Simulation summary

* Bi2SeS2 (space group P21/m), (100) surface: r2SCAN+D4 VBM depth below vacuum 5.91 eV
* BaCd$_{4}$Al$_{12}$S$_{21}$ (space group Fmm2, No. 42): r2SCAN average volume per atom 22.9 A^3/atom
* ZrGeTe (space group P4/nmm, No. 129): r2SCAN total magnetic moment per atom 0.00 Bohr magnetons per atom
* ScHf5C6 (space group C2/m): r2SCAN density 11.17 g/cm3, formation energy ΔE$_{cp}$ relative to the most competing phases 23 meV per atom, cohesive energy per atom 7.81 eV/atom, DOS at the Fermi level 0.23 per eV per atom
* Ca$_{5}$Pd$_{24}$Ag$_{3}$ (space group Cmm2, No. 35): r2SCAN density 9.72 g/cm3, cohesive energy per atom 3.99 eV/atom, DOS at the Fermi level 0.946 per eV per atom
* MgZnAl$_{2}$GeTe$_{3}$ (space group Pc, No. 7), carriers: holes: HSE06 without spin-orbit coupling, averaged at 300 K, over all directions HSE06 mean hole effective mass without spin-orbit coupling 0.70 mₑ
* Mg$_{3}$WN$_{4}$ (space group P2/c, No. 13): HSE06 calculated E$_{g}$ (direct) 2.57 eV, calculated E$_{g}$ (with SOC) 2.49 eV, density 6.43 g/cm3, formation energy ΔE$_{cp}$ relative to the most competing phases 87 meV per atom
* YSi$_{4}$ (space group P$\bar{3}$m1, No. 164): r2SCAN total magnetic moment per atom 0.00 Bohr magnetons per atom